Calculated properties

ordered Hf<sub>0.75</sub>Zr<sub>0.25</sub>O<sub>2</sub> in P-1 / PBE / ΔE relative to the Pmm2 configuration: -0.103 meV atom⁻¹